Calculated properties

[HSE06 ΔSCF on r2SCAN geometries] monoclinic hafnium oxide, B incorporated on the Hf sublattice (BHf), charge -1, atom: Hf with 7 O at 2.00 to 2.30 Å and 1 B at 2.55 Å, 2.6 Å from the defect (remark: such values missed their lab check, which had only other elements; the frozen core may make Hf's shifts 10 to 20% too large): Hf 4f core-level shift (CLS) referenced to the ideal bulk crystal = 0.08 eV